Calculated properties

Task: estimate the PET-OMAD-S (machine-learned potential) result for neutral interstitial copper (Cu_{i}) in CSi in P6_3mc, no. 186 (under +3.6% of biaxial strain in the (0001) plane, 32-atom cell, Si-rich).
Answer: formation enthalpy 3.82 eV

Task: estimate the DFT-PBEsol result for a neutral titanium antisite on the barium site (Ti_{Ba}) in tetragonal BaO3Ti in P4mm, no. 99 (40-atom cell) (remark: doubtful: the moment doesn't fit the electron count, so bands are partly filled on this k-mesh).
Answer: total magnetization of the cell 1.042 μ_B and largest single-site spin moment (m_max) 0.778 μ_B

Task: estimate the DFT-PBE result for the (110) surface of HfGeTe4 in Cmc21 (3.8 Å film).
Answer: conduction band minimum below the vacuum level 3.77 eV

Task: estimate the PBE+D3(BJ) result for the (100) face of rutile GeO2 in P4_2/mnm, no. 136 (6.7 Å film) (remark: doubtful: it includes the strain energy of another functional's geometry).
Answer: surface energy σ 1.16 J m-2

Q: What does DFT (LDA) give for ordered Si0.125Ge0.875 in P-43m, no. 215?
A: The highest zone-center phonon frequency of the computed cell is 385.8 cm^-1 and the mixing energy relative to Si and Ge in the Fd-3m structure is 5.685 meV atom⁻¹.

Q: What does DFT-HSE06 give for the (11-20) face of InNaSe2 in R-3m, no. 166 (7.9 Å film)?
A: The ionization potential is 6.05 eV.

Task: estimate the PET-MAD-S 1.6+D3(BJ) (machine-learned potential) result for Ge4SnSiN8 in Pm.
Answer: bulk elastic modulus 155 GPa

Q: What does DFT (LDA) give for the (11-20) face of FePd in R-3m, no. 166 (5.4 Å film)?
A: The density of electronic states g(E) within roughly 0.2 eV on either side of the Fermi level is 0.923 states/eV per atom, the spin polarization ratio near the Fermi energy is -70.38 % and the largest single-site spin moment (m_max) is 3.145 μ_B.